Calculated properties

Compound; Symmetry; System; Method; Result; measured
ScYSrTe4; P2/m; -; r2SCAN meta-GGA; formation enthalpy -1.68 eV per atom; -
BiAgTe2; R-3m; -; the RPA on the bulk modulus (on r²SCAN's orbitals); bulk modulus K calculated within the RPA 54 GPa; -
Na2SiP2; Ibam; -; HSE06 hybrid DFT; theoretical VBM–CBM gap 1.58 eV; -
Pt2Fe3; I4/mmm; (107) surface; r2SCAN meta-GGA; WF 4.58 eV; -
SrRh2; Fd-3m; -; r2SCAN meta-GGA; theoretical VBM–CBM gap 0.00 eV; band gap = 0 eV (C15, a metal, no gap)
AgCo6La12; Im-3; -; r²SCAN+DMFT at 600 K with a fixed double counting, paramagnetic; "DMFT spectral gap in the paramagnetic state 0.0 eV; ratio of the DMFT effective mass to the band mass 1.11; coefficient of the T-linear electronic heat capacity per formula unit in DMFT 53.8 mJ/(mol K²); max. local √⟨m_z²⟩ (DMFT) 1.41 μ_B; maximum single-axis long-lived local moment of the paramagnetic phase from DMFT 0.13 μ_B"; -
SbSeBr; Pnma; -; HSE06 hybrid DFT; theoretical direct gap Eg^dir 2.14 eV; -
CaZnSn; P63/mmc; -; r2SCAN meta-GGA; K0 47 GPa; -
Ag2RbI3; Cmcm; -; r²SCAN+rVV10; "shear modulus G 6 GPa; Young's modulus E 17 GPa"; -
Li8Bi2Te; Immm; -; r2SCAN meta-GGA; magnetization M 0.00 Bohr magnetons per atom; -
Zn5TeS4; I-4m2; -; r2SCAN meta-GGA; formation enthalpy -0.86 eV per atom; -
fluorite-type PtAl2; Fm-3m; (211) surface; r2SCAN meta-GGA; WF 4.21 eV; -
ZnCd2Se3; Cmc21; -; r2SCAN meta-GGA; "ρ_calc 5.48 g/cm³; signed distance to the hull of all other phases (positive above) 4 meV per atom; cohesive energy per atom 2.66 eV per atom"; -
HfCs2O3; Cmcm; -; G₀W₀@r²SCAN, before the exciton; theoretical QP gap Eg (G₀W₀, no e–h interaction) 6.16 eV; -
In2CaP2; P63/mmc; -; an optimally tuned hybrid (PBE-based, with a spin-orbit correction); theoretical difference between the minimum direct gap and the fundamental gap with the optimally tuned hybrid functional 0.17 eV; -
double perovskite NbInBa2O6; -; -; r²SCAN+rVV10; "ρ_calc 6.77 g/cm³; signed distance to the hull of all other phases (positive above) -68 meV per atom; cohesive energy per atom 6.08 eV per atom"; -